Computed values

Ga5Cu3Sb2S6(211) (I-43m, cubic) by DFT-r2SCAN (remark: may be polar) => surface energy 0.6 J/m²
monoclinic WZnSr2O6(010) by DFT-r2SCAN => surface energy 1.0 J/m²
SiTe2(110) (I-43m, cubic) by DFT-r2SCAN => surface energy 0.2 J/m²
AgSbO3(110) (F-43m, cubic) by DFT-r2SCAN => surface energy 1.3 J/m²
AcAsS(10-1) (C2/m, monoclinic) by DFT-r2SCAN => surface energy 0.6 J/m²
Sn2Ni3Mn(10-13) (P-3m1, trigonal) by DFT-r2SCAN => surface energy 1.1 J/m²
Sr3GeO(10-11) (P63/mmc, hexagonal) by DFT-r2SCAN (remark: may be polar) => surface energy 0.7 J/m²
Hf8N(101) (P2/m, monoclinic) by DFT-r2SCAN => surface energy 2.0 J/m²
ZrAs2(100) (I4/mcm, tetragonal) by DFT-r2SCAN => surface energy 1.2 J/m²
SnPb4Au2Pt4Zr4Mg(100) (I-4, tetragonal) by r²SCAN+rVV10 => surface energy 1.5 J/m²
HfMgBaSe4(011) (Pnma, orthorhombic) by DFT-r2SCAN => surface energy 0.6 J/m²
Ga2CoMg2(107) (I4/mmm, tetragonal) by DFT-r2SCAN => surface energy 0.8 J/m²
AuAg24Ca7F48(001) (Cmm2, orthorhombic) by DFT-r2SCAN => surface energy 0.5 J/m²
K2PbSnIBrCl4 (P-1), (01-4) surface by r²SCAN+rVV10 => surface energy 0.2 J/m²
SrBa2As4(110) (Fdd2, orthorhombic) by r²SCAN+rVV10 => surface energy 0.6 J/m²
cubic Ti3Zn2O8(100) by DFT-r2SCAN => surface energy 1.0 J/m²
Cd2TeS (R3m), (01-18) surface by r²SCAN+rVV10 => surface energy 0.4 J/m²
Ga5IrTi(112) (P4/mmm, tetragonal) by DFT-r2SCAN => surface energy 0.9 J/m²
Ga3Ni5Ba(001) (P4/mbm, tetragonal), no spin by DFT-r2SCAN => surface energy 0.8 J/m²
FeLiPO4(100) (Pnma, orthorhombic) by DFT-r2SCAN => surface energy 0.8 J/m²
GaNi2Si3(201) (P-4m2, tetragonal), no spin by DFT-r2SCAN => surface energy 1.5 J/m²
W2CdRb4O6F6(01-12) (R-3m, rhombohedral) by r²SCAN+rVV10 => surface energy 0.4 J/m²
ScBe2CuO4(11-20) (P-3m1, trigonal) by DFT-r2SCAN => surface energy 0.7 J/m²
KSrBiMoO6 (Pna21), (110) surface by DFT-r2SCAN => surface energy 0.4 J/m²
CuNa2SbSe4(301) (I-4, tetragonal) by DFT-r2SCAN (remark: perhaps lowered by a distortion) => surface energy 0.2 J/m²
Zn2Ti3N2(0001) (P-3m1, trigonal) by DFT-r2SCAN => surface energy 1.4 J/m²
SrBaSiO4(011) (Pnma, orthorhombic) by DFT-r2SCAN => surface energy 0.9 J/m²
RhPd2Te2Se(103) (Pnma, orthorhombic) by DFT-PBEsol => surface energy 0.6 J/m²
Sn3Th3Ba2C(10-10) (P63/mcm, hexagonal) by DFT-r2SCAN => surface energy 0.7 J/m²
SnCsP(0001) (P63mc, hexagonal) by DFT-r2SCAN (remark: may be polar) => surface energy 0.3 J/m²
Al2SiB2 (P63cm), (10-10) surface by DFT-r2SCAN (remark: may be polar) => surface energy 1.8 J/m²
AlGa2Zr(111) (I4/mmm, tetragonal) by DFT-r2SCAN => surface energy 1.4 J/m²